Calculated properties

a free-standing (111) slab of polar orthorhombic (Pca21) ZrO2 with 5 cation layers (ε_biaxial = -3%, 1 OH⁻(ads) on P+ and 1 H⁺(ads) on P− per cell of area 43 Å², polar axis ∥ [001]) was studied in r2SCAN on r2SCAN+rVV10 geometries (remark: not checked against measurements; sensitive to the arrangement of H), where its vacuum level difference between the polar faces (positive minus negative) equals -0.07 eV.
a free-standing (111) film of 5 cation layers cut from polar orthorhombic (Pca21) HfO2 (polar axis c, 1×2 cell, with 3 × (OH⁻ added on the positive face and H⁺ added on the negative face) per 90 Å² cell) was studied in LDA on r2SCAN+rVV10 geometries (remark: not checked against measurements; sensitive to the arrangement of H), where its vacuum level difference between the polar faces (positive minus negative) equals 0.76 eV.
Within r2SCAN+rVV10, a free-standing (011) slab of polar orthorhombic (Pca21) Hf0.5Zr0.5O2 with 12 cation layers (c as the polar axis, Hf layers alternating with Zr layers, 37 Å² surface cell with 3 H2O added to each side and 1 H⁺ removed from the positive side and placed on the negative side) (remark: not checked against measurements; some molecules are loosely bound and turn easily; sensitive to the arrangement of H) is found to have a vacuum level difference between the polar faces (positive minus negative) of 0.02 eV.